Computed values

Formula, Symmetry, System, Functional, Theoretical energy band gap [eV], measured
CdAt2, "I-42d, No. 122", -, DSH, 3.05, -
full-Heusler MnCo2Si, -, "biaxial ε∥ = -0.5%, (001) plane", HSE06, 0.00, "unstrained MnCo2Si (full-Heusler, Fm-3m): band gap = 0 eV (metallic, no gap)"
SrIn4Bi2, "C2/m, No. 12", -, AM05, 0.00, -
AgAl4, "R-3m, No. 166", -, PBEsol+SOC, 0.00, -